Calculations on an O atom (bonded to 4 In at 2.12 to 2.45 Å) in low-density a-InGaZnO₄ model with ρ = 5.53 g·cm⁻³ (defect-free, melt-quenched sample 6) with r2SCAN with semicore states (remark: such values missed their lab check; a learned potential made the glass) yield a ¹⁷O C_Q of 3.37 MHz.